* ZrAlC2 (P4/mmm), (110) surface, 11.4 Å film: DFT (PBEsol) nearest-neighbor distance averaged over all atoms 2.188 Å, film thickness (nucleus to nucleus) 9.176 Å, minimum atomic pair distance r_min 2.093 Å
* orthorhombic magnesium silicon nitride (Pna2_1), neutral Vac_Si, 32-atom cell, from the pure elements: DFT-LDA (remark: doubtful: it includes the strain energy of another functional's geometry) defect formation energy 12.53 eV
* BaFe2Al9 (P6/mmm), neutral Vac_Fe, 24-atom cell, from the pure elements: DFT (PBEsol) defect formation energy 1.53 eV
* Cu3MgCd2P4 (P-42m): LAK D(E) averaged from about 0.4 eV below to about 0.4 eV above E_F 0.463 states/eV per atom